Computed values

Sn2InPd2Au(10-10) slab (P-3m1), 15.9 Å film by PBEsol (remark: doubtful: the cells may differ in a second way, such as a distortion that only some of them made, so their differences needn't come from the stated change) → surface energy 0.5 J/m²
Mo2Ta(110) slab (P4/mmm), 4.5 Å film by EAM (force field) → surface energy 2.1 J/m²
Ir8Nb(100) slab (I4/mmm), 8.2 Å film by PBEsol → surface energy 3.4 J/m²
Cd2STe(100) slab (Pmn2_1), 10.9 Å film by r2SCAN+D3(BJ) → surface energy 0.4 J/m²